First-principles data

interstitial O near the interface of amorphous Al2O3 on bixbyite In2O3(001), 2.7 Å into the amorphous Al2O3 from interface 2, bonded to 1 Al + 1 In + 1 O at charge +2, bonded to 3 Al at charge -2
functional: HSE06
remark: one site in one model; one charge is only metastable; the defect moves or rebonds away from this site; not converged with the cell's size; its depth differs with its charge; this method missed its lab check; includes rebonding
vertical level above valence band of bixbyite In2O3 (charge -2 to -1): 1.23 eV
ionic relaxation energy in charge state -1 after a vertical transition from charge state -2: 1.41 eV
mass-weighted distortion ΔQ (-1/-2): 6.1 amu^½ Å